α-cristobalite SiO2(101) with a single-silanol density of 4.9 nm⁻², band of the torsion of OH bonded to Hf (one mode per cell) at the reacting site after the step Hf-O-H* + HfCl4 → Hf-O-HfCl3* + HCl (earlier: HfCl4 binds at O-H and loses Cl as HCl, then H2O replaces the grafted group's Cl with OH, releasing HCl (three times)), 1.6 nm² cell | r2SCAN+rVV10 (remark: the product may have lower forms; less sure, as it couples to atoms that were held) | fraction of the band's vibrational character from the assigned motion: 66 %
Si(100)-(2×1), with one H on each dimer atom, band of the symmetric Mo-Cl stretch of Cl bonded to Mo (mixed with the motion of the slab's own bonds; one mode per cell) at the reacting site after the step Si-H* + MoCl5 → Si-MoCl4* + HCl, 1.2 nm² cell | r2SCAN+rVV10 (remark: the product may have lower forms; less sure, as it couples to atoms that were held) | fraction of the band's vibrational character from the assigned motion: 51 %
hydroxylated monoclinic HfO2(-111), with 2.3 terminal OH and 2.3 bridging OH per nm², band of the skeletal bend at Mo bonded to five C and O (mixed with the skeletal bend at O bonded to C and Hf; skeletal bend at C bonded to Mo and O; the 3rd highest in wavenumber of 3 such; one mode per cell) at the reacting site after the step Mo(CO)6 → Mo(CO)5* + CO, 1.3 nm² cell | r2SCAN+rVV10 (remark: the product may have lower forms) | fraction of the band's vibrational character from the assigned motion: 34 %
(10-10) surface of AlN with one NH2 group bonded to each outermost aluminum and one hydrogen atom to each outermost nitrogen, band of the rock of NH2 bonded to Al (mixed with the wag of NH2 bonded to Al; the higher in wavenumber of 2 such; one mode per cell) at the reacting site after the step N-H* + HfCl4 → N-HfCl3* + HCl, 0.9 nm² cell | r2SCAN+rVV10 (remark: noisy force constants; the product may have lower forms) | fraction of the band's vibrational character from the assigned motion: 46 %
(0001)-oriented α-Al2O3 with a hydroxylated surface (15.3 bridging OH sites/nm²), band of the skeletal bend at Al bonded to six O (mixed with the antisymmetric Al-O stretch of O bonded to two Al and Hf; skeletal bend at Hf bonded to six O; one mode per cell) at the reacting site after the step O-H* + Hf(OMe)4 → O-Hf(OMe)3* + MeOH, 1.4 nm² cell | r2SCAN+rVV10 (remark: the product may have lower forms; less sure, as it couples to atoms that were held) | fraction of the band's vibrational character from the assigned motion: 21 %
β-Si3N4(0001) surface terminated with 6.0 NH2 and 6.0 NH per nm², band of the rock of NH2 bonded to Hf and Si (mixed with the twist of NH2 bonded to Hf and Si; one mode per cell) at the reacting site after the step N-H* + Hf(OMe)4 → N-Hf(OMe)3* + MeOH, 1.5 nm² cell | r2SCAN+rVV10 (remark: the product may have lower forms; less sure, as it couples to atoms that were held) | fraction of the band's vibrational character from the assigned motion: 37 %
bare ruthenium (0001) substrate, band of the wag of NH2 bonded to N and Ru (one mode per cell) at the reacting site after the step N2H4 → NHNH2* + H* (N2H4 dissociates at a bond to H), 1.0 nm² cell | r2SCAN+rVV10 (remark: the product may have lower forms) | fraction of the band's vibrational character from the assigned motion: 74 %
Ge(100)-(2×1)-H phase with all dimers doubly occupied as H–Ge–Ge–H, band of the skeletal bend at N bonded to two C and Ge (mixed with the Ge-N stretch of N bonded to two C and Ge; skeletal bend at Ge bonded to three Ge and N; one mode per cell) at the reacting site after the step Ge-H* + SiMe3(NMe2) → Ge-NMe2* + SiHMe3, 1.3 nm² cell | r2SCAN+rVV10 (remark: the product may have lower forms) | fraction of the band's vibrational character from the assigned motion: 39 %